Simulation summary

r2SCAN+D3(BJ) predicts that BaBi2O4 (C2/m) has a calculated density of 7.751 g/cc, a mean nearest-neighbour distance of 2.153 angstrom, a cell parameter a of 19.61 angstrom, a unit-cell edge length b of 4.432 angstrom, a length of lattice vector c of 6.107 angstrom and a conventional unit-cell parameter β of 91.73 deg. r2SCAN meta-GGA gives Zn2SeTe (I-42m) a formation energy from the elements of -0.69 eV atom⁻¹. MACE-MPA-0 (machine-learned potential) gives HgZn3Te4 (Cm) an incompressibility of 42 GPa. MACE-MPA-0 (machine-learned potential) predicts that a neutral Pd-on-Ti antisite (site 1 of 2) in YTi3Pd12 (P4/mmm) (32-atom cell, from the pure elements) has an energy of formation of 2.27 eV. HSE06 hybrid DFT predicts that neutral cadmium on the magnesium site (4-fold site) in Mg3CdSn2O8 (Imm2) (28-atom cell) has a calculated largest Eg near the Fermi energy of 3.576 eV and a calculated HOMO-LUMO energy gap ΔEHL of 3.576 eV. vdW-DF-cx gives the (010) face of AcLaS4 (Cm) (12.9 Å film) an electron affinity (EA) of 2.88 eV. DFT-LDA predicts that a two-dimensional crystal of Pt4S3Se3Te2 (Cm) (1 layer) (remark: doubtful) has an electron affinity (EA) of 5.40 eV. HSE06 hybrid DFT predicts that CaInVF6 (P312) (remark: doubtful) has a calculated largest Eg near the Fermi energy of 3.206 eV.